First-principles data

According to MACE-MPA-0 (machine-learned potential), rhombohedral Sn2Ge3SSe4 (R3m, No. 160) has a bulk modulus of 27 GPa.

According to PET-OMat-S (machine-learned potential), tetragonal VCu (P4/mmm, No. 123) (in the unit cell of VRh) has a bulk modulus of 114 GPa.